{"formula": "amorphous Ga2O3", "case": "Ga atom (bonded to 4 O and 1 H; to 5 O without the defect; 2.01 Å from the defect) at an O vacancy holding one H (charge +1; as H on metal; the missing O was bonded to 3 Ga; nearest metals Ga at 1.7 Å, Ga at 2.0 Å, Ga at 2.0 Å, Ga at 2.9 Å and Ga at 3.1 Å)", "xc": "DFT (r2SCAN)", "remark": "such values missed their lab check; a learned potential made the glass", "quadrupole coupling C_Q of ⁷¹Ga [MHz]": 14.0, "field-gradient asymmetry η": 0.13}
{"formula": "low-density amorphous InGaZnO4 (5.53 g/cm³)", "case": "Ga atom (bonded to 4 O; to 5 O without the defect; 2.50 Å from the defect) at an O vacancy (charge +2; the missing O was bonded to 2 In and 2 Ga; nearest metals In at 2.3 Å, Ga at 2.5 Å, In at 2.6 Å, Ga at 3.0 Å and Ga at 3.3 Å)", "xc": "DFT (r2SCAN)", "remark": "such values missed their lab check; a learned potential made the glass", "quadrupole coupling C_Q of ⁷¹Ga [MHz]": -22.0, "field-gradient asymmetry η": 0.21}
{"formula": "amorphous In-Ga-Zn-O (In:Ga:Zn = 1:3:2)", "case": "Ga atom (bonded to 4 O; 3.56 Å from the defect) at an O vacancy holding two H (charge +2; as one H on metal and a hydroxyl; the missing O was bonded to 1 In, 1 Ga and 2 Zn; nearest metals Ga at 1.7 Å, Zn at 2.1 Å, Zn at 2.3 Å, In at 2.8 Å and Ga at 3.5 Å)", "xc": "DFT (r2SCAN)", "remark": "such values missed their lab check; a learned potential made the glass", "quadrupole coupling C_Q of ⁷¹Ga [MHz]": 6.9, "field-gradient asymmetry η": 0.79}
{"formula": "amorphous In-Ga-Zn oxide (In:Ga:Zn = 3:1:2)", "case": "Ga atom (neighbours O at 1.87, 1.88, 1.91 and 2.08 Å; H at 1.77 Å; nearest metal In at 3.11 Å; 1.77 Å from the defect) at interstitial H (charge -1; as H on metal; nearest metals Ga at 1.8 Å, In at 1.8 Å, Zn at 2.9 Å, In at 3.0 Å and In at 3.3 Å)", "xc": "HSE06 on r²SCAN geometries", "remark": "such values missed their lab check; a learned potential made the glass; usually not the lowest form at this charge", "quadrupole coupling C_Q of ⁷¹Ga [MHz]": 19.8, "field-gradient asymmetry η": 0.28}
{"formula": "amorphous ternary oxide containing indium and gallium in a mole ratio of 1 to 5", "case": "Ga atom (bonded to 5 O; 3.59 Å from the defect) at an O vacancy holding one H (charge +1; as H on metal; the missing O was bonded to 3 Ga; nearest metals Ga at 1.9 Å, Ga at 2.1 Å, Ga at 2.3 Å, In at 3.0 Å and Ga at 3.4 Å)", "xc": "DFT (r2SCAN)", "remark": "such values missed their lab check; a learned potential made the glass", "quadrupole coupling C_Q of ⁷¹Ga [MHz]": -16.7, "field-gradient asymmetry η": 0.65}
{"formula": "amorphous In-Ga oxide (In:Ga = 1:1)", "case": "Ga atom (bonded to 4 O at 1.83 to 1.89 Å), defect-free, quenched sample 4", "xc": "HSE06 on r²SCAN geometries", "remark": "such values missed their lab check; a learned potential made the glass", "quadrupole coupling C_Q of ⁷¹Ga [MHz]": -20.0}
{"formula": "amorphous In-Ga-Zn-O (In:Ga:Zn = 4:2:3)", "case": "Ga atom (bonded to 4 O and 1 H; to 4 O without the defect; 1.97 Å from the defect) at interstitial H (charge -1; as H on metal; nearest metals In at 1.9 Å, Ga at 2.0 Å, Ga at 2.1 Å, Ga at 2.8 Å and Zn at 3.4 Å)", "xc": "DFT (r2SCAN)", "remark": "such values missed their lab check; a learned potential made the glass; usually not the lowest form at this charge", "quadrupole coupling C_Q of ⁷¹Ga [MHz]": -17.2, "field-gradient asymmetry η": 0.75}
{"formula": "amorphous In-Ga-Zn-O (In:Ga:Zn = 1:1:2)", "case": "Ga atom (bonded to 5 O; 3.65 Å from the defect) at interstitial H (charge -1; as a hydroxyl; nearest metals Zn at 2.4 Å, Zn at 2.4 Å, Zn at 2.5 Å, Ga at 2.8 Å and In at 3.0 Å)", "xc": "DFT (r2SCAN)", "remark": "such values missed their lab check; a learned potential made the glass; it may ionize in a larger cell; metals trap two of the electrons, and in HSE06 such forms are almost never as stable as charge +1", "quadrupole coupling C_Q of ⁷¹Ga [MHz]": -16.8, "field-gradient asymmetry η": 0.85}